Task: estimate the r2SCAN + a Boltzmann size-effect model result for orthorhombic MoB ((100)-oriented single crystal, current direction [001], completely diffuse boundary scattering at the surfaces) (remark: not checked against measurements; its bulk resistivity comes from a calculation that missed its lab check).
Answer: square-wire resistivity at 295 K (5 nm wide) 21.7 μΩ cm, square-wire resistivity at 295 K (10 nm wide) 15.9 μΩ cm and square-wire resistivity at 295 K (20 nm wide) 12.9 μΩ cm

Q: What does DD-r2SCAN give for Ta replacing Hf in HfZrO4 in Pc, No. 7 (chemically ordered alloy, most stable configuration at every charge state) (remark: not checked against measurements)?
A: The relaxation volume (charge 0) is -1.4 Å³.

Task: estimate the r2SCAN+rVV10 result for SiMe2Cl2 adsorbed on bare Cu(111) (coverage 1.14 per nm², reacted: split into SiC2H6Cl (on Cu) and Cl (on Cu), 1 Si-Cl bond opened) (remark: this method missed its lab check; other products may be lower).
Answer: reactive adsorption energy from the gas (negative if exothermic) -1.21 eV

Task: estimate the ωB97M-V//ωB97X-D3(BJ) result for gaseous BCl2(OSiMe3) (name: dichloro(trimethylsiloxy)borane) (remark: the ion is at best metastable).
Answer: B 2p share of the extra electron's orbital in the relaxed anion 44 %, B 2s share of the extra electron's orbital in the relaxed anion 19 %, Cl 3p share of the extra electron's orbital in the relaxed anion 18 %, O 2p share of the extra electron's orbital in the relaxed anion 4 %, share of the extra electron's orbital in the relaxed anion that lies outside the free atoms' occupied shells 8 % and root-mean-square radius of the extra electron's orbital in the relaxed anion 1.9 Å

Q: What does r2SCAN+rVV10 give for a vdW heterobilayer (top layer PtS2, bottom layer HfS2, 0° twist, AbC AbC stacking) (stacking sequence read from the bottom up, capital letters denote anions, lattice-matched by strain) (remark: not checked against measurements)?
A: The valence band maximum relative to the vacuum above (at 0.25 of the way from Γ to K) is -6.489 eV, the share of the valence band maximum on layer 1 from the bottom is 20 %, the share of the valence band maximum on layer 2 from the bottom is 80 %, the conduction band minimum relative to the vacuum above (at M) is -5.295 eV, the share of the conduction band minimum on layer 1 from the bottom is 99 % and the share of the conduction band minimum on layer 2 from the bottom is 1 %.

Q: What does ωB97M-V//ωB97X-D3(BJ) give for the gas-phase dissociation RhCp(C2H4)2⁻ → Rh(C2H4)2⁻ + Cp (remark: not checked against measurements; the ion is at best metastable)?
A: The dissociation energy at 0 K is 2.32 eV.

Q: What does transition-state theory on RPBE-D3(0) on r2SCAN+rVV10 geometries give for an individual CO molecule on an unsupported graphene monolayer containing a single-ring six-vacancy cluster with 6 N_C substitutions on its rim (remark: not checked against measurements; rough, by a factor of ten or more; no tunnelling)?
A: The log10 of the rate of crossing the barrier through the sheet in s⁻¹ (per opening, from the gas at 1 bar, 25 °C) is -1.3 and the log10 of the rate of crossing the barrier through the sheet in s⁻¹ (per opening, from the gas at 1 bar, 400 °C) is 2.6.

Q: What does RPBE + Boltzmann transport with electron-phonon scattering give for B2 YTl (remark: the same calculation in r2SCAN missed its lab check)?
A: The phonon-limited resistivity at 295 K is 34.2 μΩ cm and the electron mean free path at 295 K, as ρλ over the phonon-limited resistivity is 5.21 nm.